First-principles data

- tetragonal Li2TlCoO4 (I-42m): r2SCAN+U electron DOS mass m_de 0.21 m0, 300 K effective density of conduction-band states N_C 2.4e+18 cm^-3, separation between the spin-up and spin-down conduction band minima 0.42 eV, m_h* 3.1 m0, hole density-of-states effective mass 3.0 m0, N_V (300 K) 1.3e+20 cm^-3